Task: estimate the PBEsol+D3(BJ) result for a (1 0 0)-oriented surface of ordered Ga0.6Al0.4As0.4Sb0.6 in #119 (4.2 Å slab) (remark: doubtful: the cells may differ in a second way, such as a distortion that only some of them made, so their differences needn't come from the stated change).
Answer: ionization potential 4.8 eV

Q: What does r²SCAN+D4 give for Ga2AgAsSe2 in #119?
A: The hole effective mass m_h* harmonically averaged over directions is 0.151 mₑ.

Q: What does r²SCAN give for a (1 0 1)-oriented surface of AgCu2Al2 intermetallic in #127 (10.3 Å slab)?
A: The density of electronic states g(E) within roughly 0.2 eV on either side of the Fermi level is 0.309 states/eV per atom.

Task: estimate the GGA-PBEsol result for Sc4NS in C2/m.
Answer: ΔH_f -1.3 eV/atom

Task: estimate the TASK result for a Ba(Ca) center in K2NiF4-type C2S (on 1 of 10 sublattice sites).
Answer: calculated largest energy gap near the Fermi level 5.811 eV and calculated energy of the lowest unoccupied state relative to the highest occupied state 5.811 eV

Q: What does GAM give for a C(i)[0] center in Au4Al3 intermetallic in #139 (35 atoms per supercell)?
A: The density of electronic states g(E) within roughly 0.4 eV on either side of the Fermi level is 0.257 states/eV per atom.

Task: estimate the MS-B86bl result for the (100) surface of Y2Ni2Sn in P4/mbm (10.9 Å film) (remark: doubtful: it includes the strain energy of another functional's geometry).
Answer: surface energy σ 1.3 J m-2

Task: estimate the OFR2 result for a V(Sr)[0] center in strontium hafnium zirconium nitride (SrHfZr2N4) in #160 (vs. pure elements, 32 atoms/cell) (remark: doubtful: it includes the strain energy of another functional's geometry).
Answer: E_form 1.3 eV

Q: What does r²SCAN give for a Ga(Al) center in Pt2CuAl intermetallic in #139 (on 1 of 8 sublattice sites)?
A: The unit-cell parameter a is 4.004 angstrom, the unit-cell edge length c is 6.874 angstrom, the average of the 12 shortest interatomic distances from the doping site is 2.711 angstrom and the relative change in volume per atom is 0.154 %.

Q: What does mBEEF give for Hf6CuZn5 intermetallic in #71 (remark: doubtful: it includes the strain energy of another functional's geometry)?
A: The ΔH_f is -0.2 eV/atom.

Task: estimate the GGA-PBEsol result for ordered Cd0.5Mg0.125Hg0.125Zn0.25Te in #44.
Answer: average volume per atom 33 Å3/atom

Q: What does r²SCAN+SOC give for the (010) surface of BaScAuSe3 in P21/m (10.2 Å film)?
A: The calculated smallest direct gap is 1.327 eV.

Q: What does r²SCAN+rVV10 give for an I(Te) center in ordered GeS0.5Se0.25Te0.25 in #9 (on 1 of 4 sublattice sites)?
A: The substitution energy is 0.5 eV.

Task: estimate the r²SCAN result for CaLa4Ag5 intermetallic in #123.
Answer: unit-cell parameter a 3.788 angstrom, unit-cell edge length c 19.02 angstrom, mass density 6.906 g/cc, average nearest-neighbor distance 3.280 angstrom and shortest interatomic distance d_min 3.246 angstrom

Task: estimate the r²SCAN result for a Pt(Cu) center in HgCuAgGeS4 in #82 (on 1 of 4 sublattice sites) (remark: doubtful).
Answer: total spin magnetic moment of the cell 0.266 μB and max. atomic spin moment m_s 0.107 μB

Q: What does r²SCAN give for a V(Ni)[0] center in iron nickel gallium nitride (Fe6NiGaN2) in #225 (40 atoms per supercell)?
A: The average outward displacement of the defect's nearest neighbors is 0.084 angstrom and the maximum host-atom displacement is 0.084 angstrom.